Calculated properties

ZnCoPdO4 (space group Imma), (110) surface, ending in CoPdO4 over Zn, from the bulk band edges by HSE06 hybrid DFT → ionization energy 6.82 eV
ordered AgIn0.5Al0.5Te2 (space group I-4, No. 82), (101) surface, top layer Te, then In, from the bulk band edges by HSE06 hybrid DFT → ionization energy 5.59 eV
Zr(AsO4)F (space group C2/m, No. 12), (110) surface, top layer F, then O, from the bulk band edges by r2SCAN meta-GGA → ionization energy 9.30 eV
CaLa2Se4 (space group I-42d, No. 122), (101) surface, top layer half a layer of La, then Se and Ca, from the bulk band edges by r2SCAN+rVV10 → ionization energy 4.38 eV